We ran r²SCAN+rVV10 on the reaction O-[C3H9Si]* + Ru(acac)3 → O-Ru(acac)2* + [C3H9Si]acac (Ru(acac)3 = tris(acetylacetonato)ruthenium) at a full inhibitor layer of (dimethylamino)trimethylsilane (bound by SiMe3(NMe2) + H* → SiC3H9* + C2H7N; 2.8 per nm²), less one molecule per cell, on amorphous SiO2 with 4.1 OH per 100 Å² of surface (1.45 nm² cell) (remark: not checked against measurements; a higher saddle may lie on the way; one patch of a glass that a learned potential made; the slab has a lower form) and found that its transition-state energy (relative to the separated reactants) is 2.56 eV.